{"formula": "Li2NbVS4", "sg": "Pmma", "xc": "r²SCAN+rVV10", "density [g/cm³]": 3.90, "energy above competing phases [meV/atom]": 24, "cohesive energy [eV/atom]": 4.84}
{"formula": "TlAuS", "sg": "Pmma, no. 51", "case": "(012) surface plane", "xc": "r2SCAN", "surface energy [J/m²]": 0.27}
{"formula": "Heusler Pd2HfAl", "sg": "Fm-3m, no. 225", "xc": "r2SCAN", "bulk modulus [GPa]": 169}
{"formula": "CuAsS", "sg": "Pnma, no. 62", "case": "temperature: 300", "xc": "Boltzmann equation in PET-MAD, on a structure that the potential relaxed and DFT didn't", "mean lattice thermal conductivity at 300 K by the Boltzmann equation in a learned potential [W/(m K)]": 7.46, "lattice thermal conductivity in its best direction at 300 K by the Boltzmann equation in a learned potential [W/(m K)]": 9.22, "lattice thermal conductivity in its worst direction at 300 K by the Boltzmann equation in a learned potential [W/(m K)]": 6.00, "ratio of the best direction's lattice thermal conductivity to the worst's at 300 K by the Boltzmann equation in a learned potential": 1.54, "mean lattice thermal conductivity with one isotope of each element at 300 K by the Boltzmann equation in a learned potential [W/(m K)]": 7.50, "mean width of the phonons, as a share of their frequency, at 300 K by the Boltzmann equation in a learned potential [%]": 2.15}
{"formula": "Nd2BiTe4", "sg": "Imma, no. 74", "xc": "r²SCAN+rVV10", "remark": "4f moments left out", "net magnetic moment [μB per atom]": 0.00}
{"formula": "CaCoN", "sg": "P42/mmc", "xc": "r2SCAN", "volume [Å³ per atom]": 14.9}
{"formula": "CsDySb2Te5", "sg": "Pnma, no. 62", "xc": "HSE06", "remark": "4f levels left out", "theoretical least direct gap [eV]": 1.33}
{"formula": "HfFe3", "sg": "P63/mmc, no. 194", "xc": "r2SCAN", "theoretical band gap [eV]": 0.00}
{"formula": "GeC3Cl", "sg": "R32, no. 155", "xc": "r2SCAN", "density [g/cm³]": 2.61, "energy above competing phases [meV/atom]": 20, "cohesive energy [eV/atom]": 5.85, "states at Fermi level [per eV per atom]": 0.03}
{"formula": "Ta9Ir8AuIn2Sn7", "sg": "I-4m2, no. 119", "xc": "r2SCAN", "net magnetic moment [μB per atom]": 0.00}
{"formula": "Dy10Se11S3", "sg": "P2/m", "xc": "r²SCAN+rVV10", "shear modulus [GPa]": 38, "Young's modulus [GPa]": 97}
{"formula": "CrWO4", "sg": "C2/m, no. 12", "xc": "r2SCAN", "energy above competing phases [meV/atom]": -23}
{"formula": "CsSn3Sb3", "sg": "Pnma", "case": "temperature: 300", "xc": "Boltzmann equation in PET-MAD, on a structure that the potential relaxed and DFT didn't", "share of the lattice thermal conductivity that is tunnelling between modes at 300 K by the Boltzmann equation in a learned potential [%]": 6.84, "share of the heat-carrying phonons' scattering that is by four-phonon collisions at 300 K by the Boltzmann equation in a learned potential [%]": 14.3, "free path beyond which half of the heat is carried at 300 K by the Boltzmann equation in a learned potential [nm]": 14.8, "lattice thermal conductivity along a at 300 K by the Boltzmann equation in a learned potential [W/(m K)]": 0.49, "lattice thermal conductivity along b at 300 K by the Boltzmann equation in a learned potential [W/(m K)]": 1.96, "lattice thermal conductivity along c at 300 K by the Boltzmann equation in a learned potential [W/(m K)]": 0.34}
{"formula": "Li2BaMo2O8", "sg": "C2/c, no. 15", "case": "temperature: 300", "xc": "HSE06", "lattice thermal conductivity along c at 300 K by the Boltzmann equation in HSE06 [W/(m K)]": 2.07}
{"formula": "LaCuAs", "sg": "P63/mmc, no. 194", "xc": "r²SCAN+rVV10", "formation energy [eV per atom]": -1.08}
{"formula": "BiInO3", "sg": "R3c", "xc": "r²SCANh, of the electrons alone, at long wavelengths", "birefringence": 0.065, "refractive index": 2.233}
{"formula": "Cu3Ti2Ta2O12", "sg": "Pn-3, no. 201", "xc": "r²SCAN+U", "volume [Å³ per atom]": 10.8}
{"formula": "tricalcium divanadate (Ca3V2O8)", "sg": "C2/m, no. 12", "xc": "HSE06", "volume [Å³ per atom]": 13.1}
{"formula": "LiPd2Te", "sg": "Fm-3m, no. 225", "xc": "r2SCAN", "net magnetic moment [μB per atom]": 0.00}
{"formula": "V6CoGa", "sg": "F4132, no. 210", "xc": "r2SCAN", "remark": "the magnetic order is undecided", "net magnetic moment [μB per atom]": 0.00}
{"formula": "titanium(II) selenide (TiSe)", "sg": "P63mc, no. 186", "xc": "HSE06", "theoretical least direct gap [eV]": 1.11, "density [g/cm³]": 4.20, "energy above competing phases [meV/atom]": 226}
{"formula": "PtZn4", "sg": "I4/m, no. 87", "xc": "r2SCAN", "net magnetic moment [μB per atom]": 0.00}
{"formula": "silver aluminum ditelluride (AgAlTe2)", "sg": "I-42d, no. 122", "case": "(110) surface plane", "xc": "r²SCAN+rVV10", "surface energy [J/m²]": 0.43}
{"formula": "NaLa3O4", "sg": "Pm-3m, no. 221", "xc": "r2SCAN", "width of the clear window above the lowest plasmon [eV]": 0.51, "width of the hyperbolic range of photon energy [eV]": 0.00, "chroma C*": 81, "lightness L*": 72, "redness a*": 17, "yellowness b*": 80}